Calculated properties

crystal & symmetry & functional & result \\
\hline
TlGaCl4 & Pnma & r²SCAN+rVV10 & electrons per atom (filled shells, Cl 3p) 5.4; band centre from the valence band top (filled shells, Cl 3p) -1.50 eV \\
In$_{5}$Se & C2/m & r2SCAN & interband ε2 (0.5 eV) 51; interband ε2 (0.75 eV) 61; interband ε2 (1 eV) 60; interband ε2 (1.25 eV) 51; interband ε2 (1.5 eV) 36; interband ε2 (2 eV) 24 \\
C14H20O3S & C2 & r²SCAN+rVV10 & computed least direct gap 4.09 eV \\
In$_{2}$S$_{3}$ & C2/m & r²SCAN+rVV10 & electrons per atom (filled shells, In 5s) 0.9; band centre from the valence band top (filled shells, In 5s) -6.37 eV; electrons per atom (filled shells, In 5p) 1.5; electrons per atom (filled shells, S 3p) 4.6; band centre from the valence band top (filled shells, S 3p) -2.57 eV \\
In$_{2}$RhSc$_{6}$ & P$\bar{6}$2m & r2SCAN & elastic constant (C11) 118 GPa; elastic constant (C12) 54.2 GPa; elastic constant (C13) 52.5 GPa; elastic constant (C33) 108 GPa; elastic constant (C44) 45.9 GPa \\
Ni$_{2}$Ti$_{4}$N & Fd$\bar{3}$m & r2SCAN & absorption of a small sphere in water (400 to 700 nm) 9.5 μm²/μm³; absorption of a small sphere in water (700 to 1350 nm) 5.4 μm²/μm³ \\
Pa$_{8}$CrS$_{17}$ & C2/m & r2SCAN & mean Bader basin volume (Cr) 9.9 Å³; mean Bader basin volume (Pa) 19.3 Å³; mean Bader basin volume (S) 24.4 Å³ \\
Sn$_{3}$Pt$_{2}$Y$_{3}$ & P$\bar{6}$2m & r2SCAN & wavelength (dip in reflectance) 520 nm; reflectance (dip in reflectance) 49 % \\
Ti4PdBi & C2/m & r2SCAN & states at Fermi level with spin-orbit coupling 0.88 per eV per atom \\
SnZn$_{3}$Nb$_{12}$ & Pmmm & r2SCAN & resistivity times mean free path along worst axis 15.9 ×10⁻¹⁶ Ω m² \\
UHgNaBr$_{6}$ & P$\bar{3}$1c & r²SCAN+rVV10 & computed least direct gap 0.42 eV; computed band gap with spin-orbit coupling 0.35 eV \\
KGdS$_{2}$O$_{8}$ & P$\bar{1}$ & r2SCAN & magnetic moment 0.58 μB/atom \\
IrZr$_{2}$Sc & Immm & r2SCAN & quadrupole coupling size (Zr) 42.6 MHz; highest NQR line (Zr) 12.5 MHz \\
Al$_{2}$PdFe$_{2}$B$_{2}$ & Cmmm & r2SCAN & shear modulus 110 GPa; Young's modulus 280 GPa; Poisson ratio 0.27; density 6.60 g/cm³; hydrostatic bulk modulus 200 GPa; universal anisotropy index 0.23 \\
UAg$_{2}$Y$_{2}$Se$_{6}$ & P$\bar{1}$ & r²SCAN+rVV10 & magnetic moment 0.18 μB/atom \\
MnBa$_{2}$KCl$_{8}$ & P$\bar{1}$ & r²SCAN+U+rVV10 & nearest neighbours (Mn–Cl) 2.29 Å; nearest neighbours (Ba–Cl) 2.98 Å; nearest neighbours (K–Cl) 3.03 Å \\